Computed values

monoclinic MoPt2S4Te2 (C2/m, monoclinic)
functional: GGA-PBEsol
remark: doubtful: it relaxed to a cell whose proportions differ from the given one's by over 8%
V/N: 21.2 Å³/atom

orthorhombic CKNSe (Pbcm, orthorhombic)
functional: GGA-PBEsol
V/N: 22.1 Å³/atom